DFT-PBE predicts that monoclinic Zn2InAl3O8 (Cm) (-1.5% isotropic strain within the (100) plane) has an elastic strain energy of 5.460 meV per atom and a mean in-plane normal stress in the tension-positive convention of -5.323 GPa.
RPBE predicts that rock-salt NbC (Fm-3m) has an electronic DOS in a window of about ±0.2 eV centered on the Fermi energy of 0.376 states/eV per atom and a Fermi-surface average of v_F of 7.951 10⁵ m/s.
SevenNet-l3i5 (machine-learned potential) gives cubic Cs2PtCl6 (cesium hexachloroplatinate) (Fm-3m) (uniaxial [001] strain of +1.5%) an elastic strain energy of 0.206 meV per atom and a uniaxial stress σ (positive in tension) of 0.137 GPa.
DFT-PBEsol predicts that rhombohedral InAlAsSb (R3m) has a formation energy per atom of -0.13 eV per atom.
GW (G₀W₀@PBE) predicts that orthorhombic MgCdZn2O4 (Amm2) has a calculated minimum vertical band gap of 1.743 eV.
PBE+D3 gives trigonal In2GaSeS3 (P3m1) (external pressure of 1.5 GPa) an electronic DOS in a window of about ±0.2 eV centered on the Fermi energy of 0.433 states/eV per atom.
DFT-PBE gives cubic ordered Hf0.5Ti0.5W2 (F-43m) a formation energy per atom of -0.07 eV per atom.
PET-OMAD-S (machine-learned potential) gives an ultrathin sheet of GeSe (germanium selenide) (+0.8% in-plane uniaxial strain perpendicular to the shortest lattice vector) an elastic strain energy of 0.380 meV per atom and a uniaxial membrane stress (negative in compression) of 0.264 N/m.
MACE-MPA-0 (machine-learned potential) predicts that orthorhombic HfTiO2S2 (Cmmm) (external pressure of 16 GPa) has a volume per atom of 14.2 Å³ per atom.
HSE06@PBE gives scheelite-type strontium molybdate (I41/a) (uniaxial [001] strain of +2%) a calculated electronic band gap of 5.54 eV.
rVV10 gives tetragonal CuGeO2 (P4/nmm) a formation energy per atom of -0.88 eV per atom.
DFT-PBEsol gives rhombohedral RuCo3Si4 (R3) (+3% isotropic strain within the (10-10) plane) a total magnetic moment per atom of 0.11 μ_B/atom.